First-principles data

| formula | symmetry | system | method | remark | CBM depth below vacuum [eV] |
|---|---|---|---|---|---|
| rutile-like CoC4N6 (010) surface | - | top layer N, then 2 C, from the bulk band edges | DFT (r2SCAN) | - | 5.05 |
| TlFe2S2 | Cmcm | (011) surface, ending in S over S and Tl2Fe4, from the bulk band edges | DFT (r2SCAN) | - | 3.80 |
| valentinite (Sb2O3) | - | (100)-oriented surface, top layer Sb, then O, from the bulk band edges | DFT (r2SCAN) | - | 2.61 |
| Ge2 Mn1 S14 Y6 (10-10) surface | P3, trigonal | top layer S, then S and Y, from the bulk band edges | DFT (r2SCAN) | - | 3.77 |
| CsSmMnSe3 (cesium samarium manganese selenide) | Cmcm, orthorhombic | (010)-oriented surface, top layer Cs, then 2 Se, from the bulk band edges | r²SCAN+rVV10 | 4f levels left out | 1.13 |
| B4 O7 Sn1 (110) surface | Pmn21, orthorhombic | top layer O, then Sn, from the bulk band edges | DFT (r2SCAN) | - | 2.39 |
| Cd1 Cu2 S2 Si1 Te2 (110) surface | C2, monoclinic | top layer half a plane of Te, then Cd, from the bulk band edges | hybrid DFT (HSE06) | - | 3.84 |
| double perovskite LiLa2ReO6 (001) surface | - | top layer La2O2, then 2 O, from the bulk band edges | DFT (r2SCAN) | - | 1.99 |